PET-OMat-S (machine-learned potential) gives Ga4AlP5 [I-4] a lowest Γ-point phonon frequency excluding acoustic modes (imaginary reported as negative) of 112.2 1/cm.
PET-OMat-S (machine-learned potential) gives Al2Ga2AsP3 [Fmm2, no. 42] a heat of formation of -0.5 eV/atom.